DFT results

Formula	Symmetry	Case	Method	Remark	Result
gold chromium gallium sulfide AuCr4GaS8	F-43m	zinc atom occupying a gold lattice site, 1 in every 4 substituted	HSEsol	not the ground state	net magnetic moment of the simulation cell (spin only) 47.25 μB; highest spin moment of any atom 2.902 μB
RbLiCdS2	I-4m2	Pd substituting for Li, 1 in 5	PBEsol	-	net magnetic moment of the simulation cell (spin only) 1 μB; highest spin moment of any atom 0.365 μB
cubic magnesium peroxide	-	platinum atom occupying a magnesium lattice site, with 6.25% platinum	r2SCAN	doubtful: the cell's symmetry or starting geometry may have kept it from a lower structure	net magnetic moment of the simulation cell (spin only) 2 μB; highest spin moment of any atom 1.270 μB
chalcopyrite AgInSe2	I-42d	Mo substituting for In, 1 in 8	TASK	-	net magnetic moment of the simulation cell (spin only) 1 μB; highest spin moment of any atom 0.955 μB
zinc molybdenum oxide Zn3Mo2O9	P21/m	cadmium atom occupying a molybdenum lattice site (site 2 of 2), 1 in every 4 substituted	r²SCAN+rVV10	-	net magnetic moment of the simulation cell (spin only) 4 μB; highest spin moment of any atom 0.866 μB
α-CaB2H8	Fddd	neutral hydrogen vacancy defect (site 1 of 2), 44-atom supercell	rMGGAC	-	net magnetic moment of the simulation cell (spin only) 1 μB; highest spin moment of any atom 0.348 μB
Cu2ZnGeTe4	I-4	V substituting for Cu (site 2 of 2), 1 in 8	PBEsol	doubtful: the moment doesn't fit the electron count, so bands are partly filled on this k-mesh	net magnetic moment of the simulation cell (spin only) 2.508 μB; highest spin moment of any atom 1.981 μB
In3GaSb4	P-4m2	Ge substituting for Ga, 1 in 4	HISS	doubtful	net magnetic moment of the simulation cell (spin only) 0.500 μB; highest spin moment of any atom 0.071 μB
FePt6Cu intermetallic	Fm-3m	neutral iron vacancy defect, 32-atom supercell	TM	not the ground state; doubtful	net magnetic moment of the simulation cell (spin only) 11.46 μB
Mg3Cd2Zn3S8	Pm	neutral Mg vacancy (site 1 of 3), 32-atom cell	r2SCAN	-	net magnetic moment of the simulation cell (spin only) 1.999 μB; highest spin moment of any atom 0.371 μB
YAlO3	Pnma	Fe substituting for Al, 1 in 8	PBEsol	doubtful: two programs disagree under PBEsol	net magnetic moment of the simulation cell (spin only) 5 μB; highest spin moment of any atom 3.868 μB
chalcopyrite magnesium silicon arsenide	-	chlorine atom occupying an arsenic lattice site, with 3.12% chlorine	vdW-DF-C09	doubtful: the cell's symmetry or starting geometry may have kept it from a lower structure	net magnetic moment of the simulation cell (spin only) 2 μB; highest spin moment of any atom 0.435 μB
strontium calcium antimonide SrCa8Sb6	R-3	neutral antimony vacancy defect, 30-atom supercell	PBEsol	doubtful: it relaxed to a cell whose proportions differ from the given one's by over 8%	net magnetic moment of the simulation cell (spin only) 0.774 μB; highest spin moment of any atom 0.053 μB
yttrium manganese sulfide Y2MnS4	Cmc21	neutral yttrium vacancy defect (7-fold site), 28-atom supercell	r2SCAN	not the ground state	net magnetic moment of the simulation cell (spin only) 17 μB; highest spin moment of any atom 4.399 μB
karrooite (magnesium dititanate)	Cmcm	arsenic atom occupying a magnesium lattice site, 1 in every 6 substituted	r2SCAN	-	net magnetic moment of the simulation cell (spin only) 1 μB; highest spin moment of any atom 0.158 μB
iron trigallide	P42/mnm	manganese atom occupying an iron lattice site, 1 in every 8 substituted	optPBE-vdW	-	net magnetic moment of the simulation cell (spin only) 1.001 μB; highest spin moment of any atom 0.807 μB
BaSrSiO4	P21/m	neutral strontium vacancy defect, 28-atom supercell	N12	-	net magnetic moment of the simulation cell (spin only) 2 μB; highest spin moment of any atom 0.523 μB
NaBa3Ru2O9	P63/mmc	Ir substituting for Ru, 1 in 4	optB86b-vdW	not the ground state; doubtful	net magnetic moment of the simulation cell (spin only) 0.437 μB; highest spin moment of any atom 0.156 μB
perovskite zinc metagermanate	Pnma	boron atom occupying a germanium lattice site, 1 in every 8 substituted	r²SCAN+D3(BJ)	-	net magnetic moment of the simulation cell (spin only) 1 μB; highest spin moment of any atom 0.409 μB
barium gadolinium oxide Ba3Gd4O9	R3	neutral gadolinium vacancy defect (site 3 of 4), 32-atom supercell	r2SCAN	doubtful	net magnetic moment of the simulation cell (spin only) 46 μB; highest spin moment of any atom 6.911 μB
Al2NP	P3m1	neutral N vacancy (site 2 of 2), 32-atom cell	r²SCAN+D3(BJ)	doubtful: the moment doesn't fit the electron count, so bands are partly filled on this k-mesh	net magnetic moment of the simulation cell (spin only) 1.14 μB; highest spin moment of any atom 0.044 μB
potassium iron molybdenum oxide KFeMo2O8	P-3m1	neutral native potassium interstitial, 36-atom supercell	vdW-DF2	-	net magnetic moment of the simulation cell (spin only) 14 μB; highest spin moment of any atom 3.845 μB
yttrium orthovanadate	I41/amd	chromium atom occupying an yttrium lattice site, 1 in every 8 substituted	LDA+U	-	net magnetic moment of the simulation cell (spin only) 3 μB; highest spin moment of any atom 2.924 μB
LaHCl2	R3m	neutral chlorine vacancy defect (site 1 of 2), 28-atom supercell	r²SCAN+D3(BJ)-ATM	-	net magnetic moment of the simulation cell (spin only) 1 μB; highest spin moment of any atom 0.065 μB
sodium palladium oxide Na2Pd3O4	Immm	neutral sodium vacancy defect, 36-atom supercell	r²SCAN+rVV10	doubtful	net magnetic moment of the simulation cell (spin only) 0.333 μB; highest spin moment of any atom 0.050 μB
Sb2Se2Te	R-3m	Nb substituting for Sb, 1 in 14	rVV10	doubtful: the moment doesn't fit the electron count, so bands are partly filled on this k-mesh	net magnetic moment of the simulation cell (spin only) 1.748 μB; highest spin moment of any atom 0.842 μB
niobium molybdenum oxide Nb2Mo2O11	R-3m	vanadium atom occupying a molybdenum lattice site, 1 in every 4 substituted	optB88-vdW	-	net magnetic moment of the simulation cell (spin only) 0.992 μB; highest spin moment of any atom 0.154 μB
Ag3Cu3P2S8	P1	zinc atom occupying a copper lattice site (site 2 of 3), 1 in every 6 substituted	PBEsol	-	net magnetic moment of the simulation cell (spin only) 0.937 μB; highest spin moment of any atom 0.181 μB
magnesium gold fluoride MgAu2F8	C2/m	sulfur atom occupying a fluorine lattice site (site 1 of 3), 1 in every 24 substituted	r²SCAN+D4	-	net magnetic moment of the simulation cell (spin only) 1 μB; highest spin moment of any atom 0.605 μB
inverse spinel nickel ferrite	Imma	gold atom occupying a nickel lattice site, 1 in every 4 substituted	PBEsol	doubtful: two programs disagree under PBEsol	net magnetic moment of the simulation cell (spin only) 20.99 μB
wolframite-type MgMoO4	P2/c	Hf substituting for Mo, 1 in 4	MS0	-	net magnetic moment of the simulation cell (spin only) 2 μB; highest spin moment of any atom 0.646 μB
CsTlBr2	R-3m	neutral Cs vacancy, 28-atom cell	r2SCAN	-	net magnetic moment of the simulation cell (spin only) 1 μB; highest spin moment of any atom 0.079 μB